Hf4NiSn (P4/mcc), (101) surface, 6.3 Å film
functional: r²SCAN
density of states within about 0.2 eV of the Fermi level: 0.950 states/eV per atom

Sr<sub>2</sub>PdAg (Fm-3m)
functional: PBEsol
density of states within about 0.2 eV of the Fermi level: 0.501 states/eV per atom
mean Fermi velocity: 6.341 10⁵ m/s
shear modulus (Hill average): 18.57 GPa
Young's modulus (Hill average): 48.39 GPa
elastic constant C11: 65.37 GPa
elastic constant C12: 28.61 GPa

CsCuF<sub>3</sub>(100) surface (I4/mcm), 9.7 Å film
functional: r²SCAN+SOC
remark: doubtful
density of states within about 0.2 eV of the Fermi level: 0.232 states/eV per atom

LaFeIrSi<sub>2</sub>(100) surface (I-4m2), 10.2 Å film
functional: r²SCAN
remark: doubtful
density of states within about 0.2 eV of the Fermi level: 0.490 states/eV per atom
spin polarisation near the Fermi level: -11.60 %
largest spin moment on one atom: 2.463 μB

CoNi<sub>3</sub>Cu<sub>4</sub>(11-20) surface (R3m), 3.7 Å film
functional: r²SCAN
remark: doubtful
density of states within about 0.2 eV of the Fermi level: 0.614 states/eV per atom
spin polarisation near the Fermi level: -65.28 %

PtPS(001) surface (P2<sub>1</sub>3), 8.7 Å film
functional: r²SCAN
density of states within about 0.2 eV of the Fermi level: 0.343 states/eV per atom

SrRuGa, (101) film, about 8 Å thick (on the ordered crystal's own axes), with Ge for the outermost Ga
functional: MS-PBEl
density of states within about 0.2 eV of the Fermi level: 0.805 states/eV per atom

SrRh<sub>2</sub>Sn<sub>2</sub>(100) surface (I4/mmm), 6.6 Å film
functional: PBEsol
density of states within about 0.2 eV of the Fermi level: 0.634 states/eV per atom